Computed values

A neutral S vacancy (site 7 of 7) in Nb2Mo2S7Se in P3m1 (36-atom cell) was studied in GFN1-xTB (tight binding) (remark: doubtful: it relaxed to a cell whose proportions differ from the given one's by over 8%), where its DOS near EF (about ±0.4 eV) equals 0.499 states/eV per atom. Within r2SCAN meta-GGA, RuIr₆Ga in P4/mmm is found to have a unit-cell parameter a of 3.832 angstrom and a lattice parameter c of 7.684 angstrom.